Calculated properties

Cs2SnI2Cl4 [I4/mmm] by HSEsol -> calculated band gap 2.38 eV
KBa5Ru2H12OF [P4/m] by HSE06 hybrid DFT -> calculated band gap 3.46 eV
Mg4P6N12Te [I-43m] by HSE06 hybrid DFT -> calculated band gap 6.11 eV
NaSbTeO6 [P321] by HSE06 hybrid DFT -> calculated band gap 3.40 eV